Simulation summary

When V4CN3 (Pm-3m) is calculated with RPBE, the V/N is 9 Å^3/atom. We ran revTPSS on Mg4 Se1 Te3 (P-43m, no. 215) and found that its V/N is 32 Å^3/atom. We ran DFT-PBE on Sr4PdPb (Pmn21) and found that its V/N is 37 Å^3/atom. When Ba2 O6 Sn1 Ti1 (P4mm, no. 99) (-1.5% uniaxial strain along [110]) is calculated with rigid-ion Morse (force field) (remark: doubtful), the V/N is 13 Å^3/atom.